Task: estimate the rev-vdW-DF2 result for the bond scission of adsorbed CHCHCHCCCHO that gives CCHCHCCCHO* and H* on rhodium (211) (remark: not checked against measurements).
Answer: Δ$_r$E for separately adsorbed species -0.41 eV

Q: What does optB88-vdW//r2SCAN+rVV10 give for the reaction hexyne → C6H10* (in which the surface's Si-Si bond parts; hexyne = 3-hexyne) on Si(100)-(2×1), with one H on each dimer atom (1.18 nm² cell) (remark: not checked against measurements)?
A: The reaction energy from the separated reactants to the adsorbed products is -1.97 eV.

Task: estimate the RPBE//rev-vdW-DF2 result for the reaction MoOF2* → MoF2* + O* on Mo(111) (remark: this method puts whole depositions too far uphill).
Answer: Δ$_r$E for separately adsorbed species 0.20 eV

Q: What does RPBE//rev-vdW-DF2 give for the reaction SiH* → H* + Si* on Si-terminated MnP-type RhSi(011) (axes b < a < c) (remark: not checked against measurements)?
A: The Δ$_r$E for separately adsorbed species is -0.21 eV.